Computed values

| crystal | space group | case | functional | remark | result |
|---|---|---|---|---|---|
| the reaction CH3CHCH* → CH3CCH* + H* on Si-terminated CoSi2(111) | - | - | optB88-vdW//rev-vdW-DF2 | the same calculation in rev-vdW-DF2 missed its lab check | activation barrier from the adsorbed reactant 1.06 eV |
| L12 Al3Sc | Pm-3m | (111) top surface, current in that plane and perpendicular to [10-1], single crystal with fully diffuse surfaces | r2SCAN + a Boltzmann size-effect model | not checked against measurements; its bulk resistivity comes from a calculation that missed its lab check | square-wire resistivity at 295 K (5 nm wide) 31.1 μΩ cm; square-wire resistivity at 295 K (10 nm wide) 18.8 μΩ cm; square-wire resistivity at 295 K (20 nm wide) 12.3 μΩ cm |
| H–acac bond cleavage in adsorbed Hacac to give acac* and H* on the (111) face of Cu | - | Hacac: acetylacetone (enol), acac: acetylacetonate | harmonic transition-state theory on RPBE//rev-vdW-DF2 | the reactant is unbound in this method, so this means little | log10 of the forward rate constant in s⁻¹ (200 °C) -0.7; log10 of the forward rate constant in s⁻¹ (300 °C) 1.6; log10 of the forward rate constant in s⁻¹ (400 °C) 3.3 |
| C₂H₄* → CH₂CH* + H* on Ir(111) already carrying 3.9 × 10¹⁴ C adatoms/cm² | - | slab cell with a surface area of 1.03 nm² | RPBE//rev-vdW-DF2 | the search may have missed a lower arrangement of the layer; any barrier to entering the layer is left out | energy of the transition state relative to the gas-phase reactant 0.26 eV |
| amorphous indium gallium zinc oxide with an atomic ratio of In:Ga:Zn = 1:1:4 | - | Zn atom (bonded to 4 O; 3.05 Å from the defect) at an O vacancy holding one H (charge +1; as H on metal; the missing O was bonded to 1 In and 2 Zn; nearest metals Zn at 1.8 Å, In at 2.0 Å, Zn at 3.0 Å, Zn at 3.1 Å and Ga at 3.1 Å) | r2SCAN meta-GGA | not checked against measurements; a learned potential made the glass; without the cell's charged background, about 0.2 eV higher per unit of positive charge; with the core hole its sign may differ | initial-state Zn 1s binding-energy shift (relative to its element's mean in the defect-free film) 0.16 eV; initial-state Zn 1s binding-energy shift (relative to the same atom without the defect) 0.31 eV |
| θ-copper dialuminide | - | Zn substituting for Al | RPBE | not checked against measurements | relaxation volume -0.2 Å³; slope of the formation energy with tensile biaxial strain in the (001) plane -15 meV/%; slope of the formation energy with tensile strain under uniaxial stress along [100] -5 meV/% |
| bare monoclinic HfO2(-111) | - | Al atom (bonded to 3 C, and to O of the surface) of intact adsorbed AlEt3, coverage 0.76 per nm² | r2SCAN ΔSCF on r2SCAN+rVV10 geometries | not checked against measurements | core-level Al 2p3/2 binding-energy shift (relative to Al bonded to 3 C in gaseous AlEt3) -1.52 eV; initial-state part of the Al 2p3/2 shift (relative to Al bonded to 3 C in gaseous AlEt3) -0.24 eV; final-state (screening) part of the Al 2p3/2 shift (relative to Al bonded to 3 C in gaseous AlEt3) -1.28 eV |
| pristine platinum (111) substrate | - | C atom (in C9H9O3Ru; bonded to 2 H, C and Ru; C-C 1.44 Å, C-Ru 2.20 Å) of the adsorbed product of the step Ru(dmbd)(CO)3 → C9H9O3Ru* + H* (Ru(dmbd)(CO)3 dissociates at a C-H bond of one of the diene's methyls; dmbd = 2,3-dimethylbutadiene), adsorbed at an areal density of 0.94/nm² | RPBE ΔSCF on r2SCAN+rVV10 geometries | not checked against measurements; the program warned about the relaxation's electronic state; the product may have lower forms | core-level C 1s binding-energy shift (relative to C bonded to 2 H, C and Ru in gaseous Ru(dmbd)(CO)3, after adding the adsorbate-free surface's work function) -0.85 eV |
| clean (110) surface of molybdenum | - | MoOF4 adsorbed on a full inhibitor layer of bis(dimethylamino)dimethylsilane (bound by SiMe2(NMe2)2 → SiC6H17N2* + ½ H2; 2.0 per nm²), less one molecule per cell,, 1.54 nm² supercell, gas pressure 10 Pa | transition-state theory on optB88-vdW//r2SCAN+rVV10 | not checked against measurements; with estimated vibrations | log10 of the equilibrium fractional coverage by the intact molecule, ignoring reactions (400 °C) 0.0 |
| amorphous InGaZnO₄ cooled from the melt at 3 K/ps | - | Zn atom (neighbours O at 1.97, 1.97, 2.07 and 2.14 Å; H at 1.70 Å; nearest metal Zn at 2.87 Å; 1.7 Å from the defect) at interstitial H (charge 0; as H on metal; nearest metals Zn at 1.7 Å, Zn at 1.8 Å, Ga at 2.9 Å, Zn at 3.4 Å and Zn at 3.5 Å) | LAK on r2SCAN geometries | a learned potential made the glass; this form is never the stable one in HSE06 | net s spin on the atom (in its PAW sphere) -0.010 electrons; net p spin on the atom (in its PAW sphere) 0.010 electrons; net d spin on the atom (in its PAW sphere) 0.079 electrons |
| Rh(C2H4)2Cp adsorbed on Rh(111) precovered with 5.7 NH per nm² | - | slab cell with a surface area of 1.57 nm² | r2SCAN+rVV10//rev-vdW-DF2 | the same calculation in rev-vdW-DF2 missed its lab check on clean surfaces; the slab's lower magnetic state isn't used | formation energy (against Rh(C2H4)2Cp(g)) -1.06 eV |
| anatase cell of 8 TiO₂ units with 2 Sc and 1 Mo occupying Ti positions | - | stress-free, lowest-energy arrangement identified | HSE06 on r2SCAN+rVV10 geometries | the same calculation in r2SCAN+rVV10 missed its lab check; these methods wrongly put other TiO2 phases below rutile | energy relative to the rutile phase -43.5 meV per formula unit |
| amorphous indium gallium zinc oxide with an atomic ratio of In:Ga:Zn = 5:1:3 | - | In atom (neighbours O at 2.14, 2.14, 2.15 and 2.16 Å; nearest metal In at 3.15 Å; 1.99 Å from the defect) with the most spin in its sphere at an O vacancy (charge +1; the missing O was bonded to 4 In; nearest metals In at 2.0 Å, In at 2.3 Å, In at 2.4 Å, In at 2.6 Å and In at 3.7 Å) | LAK on r2SCAN geometries | not checked against measurements; a learned potential made the glass; it may ionize in a larger cell; the isotropic part lacks core polarization; this form is never the stable one in HSE06 | isotropic ¹¹⁵In hyperfine coupling 3591 MHz; principal ¹¹⁵In hyperfine value (smallest in size) 3490 MHz; principal ¹¹⁵In hyperfine value (middle in size) 3493 MHz; principal ¹¹⁵In hyperfine value (largest in size) 3792 MHz |
| non-crystalline In-Ga oxide of metal composition In:Ga = 1:5 | - | O atom (bonded to 1 In and 3 Ga at 1.86 to 2.54 Å), undefected host, quenched structure no. 2 | r2SCAN with semicore states | such values missed their lab check; a learned potential made the glass | quadrupole coupling C_Q of ¹⁷O -2.22 MHz |
| the gas-phase dissociation POF3 → PF3 + O | - | - | CCSD(T)//ωB97X-D3(BJ) | not checked against measurements | bond dissociation energy at 0 K 5.58 eV |
| gas-phase dissociative ionization e⁻ + GaPhCl2 → GaPhCl + Cl⁺ + 2 e⁻ | - | - | PBE0-D3(BJ)//ωB97X-D3(BJ) | not checked against measurements | thermochemical threshold energy at 0 K 17.33 eV |
| one added water molecule (whole or as two hydroxyls) in amorphous In-Ga-Zn oxide (In:Ga:Zn = 3:1:1) | - | at a site beside a void where it rests at charge 0 as two hydroxyls, with O bonded to Zn at 2.04 Å, Zn at 2.08 Å, Zn at 2.12 Å, and O bonded to Ga at 2.10 Å, In at 2.12 Å, Zn at 2.12 Å | r2SCAN meta-GGA | a learned potential made the glass; not checked against measurements, and a related check on crystals missed; one site in one model | energy as two hydroxyls less that as the whole molecule -0.48 eV |
| CH₃N(CH₃)CH₂CN(CH₂)CH₃(a) → CH₃N(CH₂)CCH₂(a) + N(CH₃)₂(a) at the Si-terminated NiSi₂(111) surface | - | - | RPBE//rev-vdW-DF2 | not checked against measurements | reaction energy (each species adsorbed separately) -0.81 eV |
| aqueous conversion of [Hf(C3H4O3)(OH)2(H2O)3] (pentagonal bipyramidal, singlet, ligand bound by 1 alcohol O and 1 carboxyl O) to [Hf(C3H5O3)(OH)3(H2O)2] (capped octahedral, singlet, ligand bound by 1 alcohol OH and 1 carboxyl O, protonated at coordinated alcohol O) | - | balanced by liquid water; ligand, in any protonation state: L-lactate | ωB97M-V/SMD//B3LYP-D4 with 12 explicit outer waters and a learned potential's vibrations | not checked against measurements; unsure by about 10 kJ/mol | standard Gibbs energy change at 25 °C 11.0 kJ/mol |
| gaseous TiCl3(NEt2) | - | name: trichloro(diethylamido)titanium | binary-encounter-Bethe (BEB) theory on Hartree-Fock orbitals with an ωB97M-V threshold | not checked against measurements; Hartree-Fock's electronic state may differ from DFT's | total electron-impact ionization cross section at 10 eV 0.0990 Å²; total electron-impact ionization cross section at 12 eV 0.371 Å²; total electron-impact ionization cross section at 15 eV 2.18 Å²; total electron-impact ionization cross section at 20 eV 7.62 Å²; total electron-impact ionization cross section at 30 eV 15.5 Å²; total electron-impact ionization cross section at 50 eV 22.3 Å² |
| dissociative electron ionisation of an isolated IrCl(PF₃) molecule giving neutral Ir(PF₃), Cl⁺ and 2 outgoing electrons | - | - | CCSD(T)//ωB97X-D3(BJ) | not checked against measurements | thermochemical threshold energy at 0 K 16.12 eV |
| wurtzite gallium nitride | P6₃mc | defect pair of As substituting for N and a N vacancy defect, charge 0, spin 1/2, about Cs symmetry, nucleus: Ga with 3 N at 1.95 to 1.97 Å and 1 Ga at 2.61 Å, 3.21 Å from the atom with the most spin | DD-PBE0 on HSE06 geometries | - | quadrupole coupling eQVzz/h of ⁶⁹Ga 20.6 MHz; net spin on the atom (in its Voronoi cell) 0.099 electrons |
| (110) ZnF₂ with one additional ZnF₂ unit | - | reaction Zn(hfac)* + F* → ZnF(hfac)(g) at the added Zn atom (originally bonded to 5 F), 1.65 nm² slab cell | r2SCAN+rVV10 | not checked against measurements | desorption energy of the etch product 3.01 eV |
| Si₂N₂O in non-crystalline form | - | one H2 molecule, deepest energy well in a single cell, centered 2.73 Å from the closest atom of the undisturbed matrix, with a closest contact of 2.57 Å between H and O | r2SCAN on r2SCAN+rVV10 geometries | not checked against measurements; a learned potential made the glass | solution energy (from the free gas, negative if bound) 0.01 eV |
| Ti-site-substituted SrTiO₃ in the perovskite structure (1 Zr per 4 f.u.) | - | pseudomorphic (001) film on SrMoO₃, P1 phase, pseudocubic frame with a ≤ b | PBEsol on r2SCAN+rVV10 geometries | not checked against measurements; for one orientation of the dopants | mean Born effective charge of Ti along a 6.45 e; mean Born effective charge of Ti along b 6.46 e; mean Born effective charge of Ti along c 6.29 e; mean Born effective charge of O along a -2.99 e; mean Born effective charge of O along b -2.99 e; mean Born effective charge of O along c -2.98 e |
| pristine aluminum (111) substrate | - | surface Al atom (bonded to 6 Al, and to Cl and Mo of the adsorbate; 0.3 Å above the adsorbate-free surface's top heavy atom) beside the adsorbed product of the step MoOCl4 → MoOCl3* + Cl*, adsorbed at an areal density of 0.91/nm² | r2SCAN ΔSCF on r2SCAN+rVV10 geometries | its lab check passed, but had no case like this; the product may have lower forms | core-level Al 2p3/2 binding energy (from the Fermi level, calibrated to one measured line) 73.11 eV; core-level Al 2p3/2 binding-energy shift (relative to the substrate's own line) 0.46 eV; initial-state part of the Al 2p3/2 shift (relative to the substrate's own line) 0.42 eV; final-state (screening) part of the Al 2p3/2 shift (relative to the substrate's own line) 0.04 eV |
| anatase-type TiO₂ | - | (001) film at +3% biaxial strain, space group P41212, the ideal anatase cell's axes a ≤ b | DFT-LDA | not checked against measurements | lattice constant a 3.855 Å; lattice constant b 3.855 Å; lattice constant c 9.081 Å; volume per formula unit 33.73 Å³ |
| F-terminated wurtzite ZnO(101̄0) with 11.9 F/nm² | - | ligand transfer F* + HCOOH → HCOO* + HF, which hands HCOO to a top Zn atom (originally bonded to 4 F and 1 O), 1.34 nm² slab cell | transition-state theory on r2SCAN+rVV10 | this method missed its lab check on barriers; a lower path may exist; the products lie above the transition state; the surface is metastable, as it has a lower form | log10 of the rate constant of crossing the barrier in s⁻¹ (from the adsorbed state, 150 °C) 7.2; log10 of the rate constant of crossing the barrier in s⁻¹ (from the adsorbed state, 250 °C) 8.2; log10 of the rate constant of crossing the barrier in s⁻¹ (from the adsorbed state, 350 °C) 8.9 |
| amorphous Ta₂O₅ surface with an OH density of 4.7 nm⁻² | - | reaction O-H* + HfCl4 → O-HfCl3* + HCl at a full inhibitor layer of butanethiol (bound by BuSH + OH* → C4H9S* + H2O; 3.1 per nm²), less one molecule per cell,, 1.27 nm² supercell, gas pressure 10 Pa | transition-state theory on HSE06-D3(BJ)//r2SCAN+rVV10 | not checked against measurements; an unconfirmed saddle; one patch of a glass that a learned potential made; the slab has a lower form; with estimated vibrations | Arrhenius activation energy of the reaction from the adsorbed state (250 °C) 0.86 eV; log10 of the rate constant of the reaction from the adsorbed state in s⁻¹ (250 °C) 4.8; log10 of the reverse rate constant in s⁻¹ (250 °C) 12.4; log10 of the reaction probability per collision (250 °C) 0.0 |
| the gas-phase reaction Te(NHMe)2 → Te(NHMe) + NHMe | - | - | PBE0-D3(BJ) | - | Te-N distance to the leaving ligand in the reactant 2.001 Å; total Wiberg-Mayer bond order to the leaving ligand 0.90; relaxed force constant of the bond that breaks 254 N/m; Bader charge on the leaving ligand in the reactant -0.46 e; electronic dissociation energy to unrelaxed fragments 218 kJ/mol |
| alpha-Ga2O3 | R-3c | Mg on Ga's site, charge -1 | GGA-PBEsol | - | distance from Mg to O (the 3 nearest O) 2.00 Å; stretching force constant between Mg and O (the 3 nearest O) 4.7 eV/Å²; distance from Mg to O (the 4th to 6th nearest O) 2.12 Å; stretching force constant between Mg and O (the 4th to 6th nearest O) 1.4 eV/Å² |
| (101) surface of α-cristobalite SiO₂ with a single-silanol density of 4.9 nm⁻² | - | etch step (*CH2)(*O)2SiF + HF(g) + HF(g) → (*CH2)(*O)SiF2 + *OH + HF(g) (HF breaking the Si-O back bond, with a second HF as the proton's relay; CH2 in place of one of the site's O neighbours), A_cell = 1.63 nm² | RPBE//r2SCAN+rVV10 | not checked against measurements; a better way to the gas may need less | desorption energy of the gaseous product 0.26 eV |